DFT results

Formula; Theory; Remark; Valence offset (film less substrate) [eV]; Conduction offset (film less substrate) [eV]
I4/mmm BaO2(001) on I-42d ZnSiAs2(110), fit 2; r²SCAN+rVV10 with HSE06 band edges; -; -0.834; 1.33
film of cubic CsBr(110) on cubic BaSnO3(100); r²SCAN+rVV10 with HSE06 band edges; -; -0.308; 2.67
Pnma LaCrO3(001) on R-3c LaAlO3(10-14); r²SCAN+rVV10 with HSE06 band edges; -; 0.865; 0.0283
film of orthorhombic GdGaO3(100) on cubic Gd2O3(110); r²SCAN+rVV10 with HSE06 band edges; 4f levels left out; -0.745; -0.314
film of tetragonal AlInAs2(112) [zincblende (110)] on hexagonal BaAgSb(11-20); r²SCAN+rVV10 with HSE06 band edges; -; -0.994; 0.0492
film of orthorhombic OsAs2(010) on cubic Si(110), lattice match 2; r²SCAN+rVV10 with HSE06 band edges; -; -0.706; -0.568
film of cubic AlP(110) on cubic Cu3NbS4(110); r²SCAN+rVV10 with HSE06 band edges; -; 0.412; 0.0991
film of orthorhombic Cs2S3(110) on cubic Si(111); r²SCAN+rVV10 with HSE06 band edges; -; -0.725; 0.576
film of orthorhombic NdBO3(101) on HfO2(100) [Pca2_1]; r²SCAN+rVV10 with HSE06 band edges; 4f levels left out; 0.917; 1.30
film of cubic GaSb(100) on cubic Th3P4(100), lattice match 2; r²SCAN+rVV10 with HSE06 band edges; -; 0.320; 0.388
film of cubic InP(110) on cubic TiPtSn(110); r²SCAN+rVV10 with HSE06 band edges; -; -1.11; -0.937
F-43m NbRuSb(100) on Cmcm SnSe(010); r²SCAN+rVV10 with HSE06 band edges; -; -0.144; 0.360